Computed values

Q: What does hybrid DFT (HSE06) give for a Ge dangling bond back-bonded to three Ge atoms near the GeO2/Ge(001) interface (model 2) (0.0 Å into the Ge from interface 2) (remark: one site in one model; this method failed its lab check on Si and SiC)?
A: The 0/-1 trap level above the germanium valence band edge is 0.02 eV, the E_CBM(Ge) − ε(0/-1) is 0.65 eV, the trap energy E_T − E_V for the 0/-1 transition, with respect to the a-GeO2 valence band is 3.37 eV and the conduction band minimum of amorphous GeO2 minus the (0/-1) charge transition level is 1.82 eV.